According to DFT (r2SCAN), the (010) surface plane of RbVO₃ (#57) (22.6 Å slab) has a surface formation energy of 0.26 J/m^2.
At the r2SCAN+D3(BJ)-ATM level, O substituting for S in Ca2BiS (R-3m) (1 in 7) shows a density of states within about 0.4 eV of the Fermi energy of 0.176 states/eV per atom.
At the DFT (r2SCAN) level, a neutral vacancy on the In sublattice (V_In) (9-fold site) in La₃NiIn₅ (#157) (supercell size: 27 atoms) shows an average displacement of first-nearest-neighbor atoms away from the defect site of -0.041 Å and a maximum atomic displacement in the host lattice of 0.097 Å.
At the DFT (r2SCAN) level, the (110) surface plane of VRhNiZn (#99) (7.7 Å slab) shows an E_vac − E_F of 4.83 eV.
At the DFT-PBEsol level, the (110) surface plane of HfTiCoIn (#99) (8.4 Å slab) shows an average nearest-neighbour interatomic distance of 2.585 Å, a film thickness measured between the outermost atomic centers of 6.670 Å and a separation of the closest pair of atoms of 2.349 Å.
At the SevenNet-l3i5 (machine-learned potential) level, the (10-10) surface plane of Sc₄Pd₂AgIn (#166) (4.1 Å slab) shows a surface formation energy of 0.92 J/m^2.
At the DFT (r2SCAN) level, TaNb₂Mo₄W₄ (#12) shows a volume per atom of 16.3 A^3/atom.
According to PBEsol+DMFT, the (001) surface plane of Ti₄C₂O (#12) (4.6 Å slab) has a calculated bandgap energy of 0.00 eV.
At the SevenNet-0 (machine-learned potential) level, a neutral O vacancy (site 2 of 2) in Sr2CdO3 (Immm) (30-atom cell, from the pure elements) shows a defect formation energy of 4.53 eV.
According to v2-sregTM, C on the O site (C_O) (site 1 of 3) in Ta₂O₅ (#65) (1 out of 20) has a total spin moment m_s of the cell of 2.008 μB and a highest spin magnetic moment among all atomic sites of 0.704 μB.
At the DFT (LDA) level, Ca₅P₈ (#12) shows a calculated maximum gap around the Fermi energy of 0.995 eV and a calculated gap between the highest occupied and lowest unoccupied levels of 0.995 eV.
According to hybrid DFT (HSE06), Se on the N site (Se_N) in K₂NiPbN₆O₁₂ (#202) (1 out of 12) has a lattice parameter along the a axis of 10.80 Å, an average bond length at the dopant site (2 nearest neighbors) of 1.654 Å and a per-atom volume change ΔV/V_0 of 3.417 %.